| compound | space group | system | theory | calculated band gap [eV] | measured |
|---|---|---|---|---|---|
| Ag$_{2}$Hf$_{3}$O$_{7}$ | P6$_{3}$, #173 | - | HSE06 | 3.68 | - |
| BiRbS$_{6}$Th$_{2}$ | C2/m, #12 | - | HSE06+D3 | 2.88 | - |
| KClO4 | P6222 | - | DD-r²SCANH | 11.40 | KClO4 (Pnma): band gap = 6.0 eV (approximate value) |
| AgBaP | P6$_{3}$/mmc, #194 | - | HSE06 | 0.75 | - |
| BeAlThN3 | Cmcm | - | PBE | 0.30 | - |
| Li$_{6}$NbS$_{8}$Ta | F$\bar{4}$3m, #216 | - | r2SCAN | 3.26 | - |
| Br$_{3}$GaTe$_{3}$ | C2/m, #12 | spin polarisation off | r²SCAN+D4 | 1.20 | - |
| Hg$_{2}$MoSe$_{2}$ | P$\bar{3}$m1, #164 | - | HSEsol | 0.00 | - |